Calculated properties

We ran r2SCAN+rVV10 on LuYSi2O7 in C2/m, no. 12 (-1% biaxial strain parallel to (100)) and found that its directionally averaged hole effective mass (harmonic mean) is 2.776 m_0.

We ran revPBE on LaSb5O12 in R-3m, no. 166 (+2.4% biaxial strain parallel to (0001)) (remark: doubtful) and found that its directionally averaged hole effective mass (harmonic mean) is 2.636 m_0.

We ran WC on ScCuCs2I6 in Fm-3m, no. 225 and found that its directionally averaged hole effective mass (harmonic mean) is 0.641 m_0.

We ran DFT (r2SCAN) on AlGa3P4 in Cm, no. 8 (+1% biaxial strain parallel to (010)) and found that its directionally averaged hole effective mass (harmonic mean) is 0.271 m_0, its E_strained − E_unstrained is 2.377 meV atom⁻¹ and its mean in-plane stress (negative in compression) is 1.948 GPa.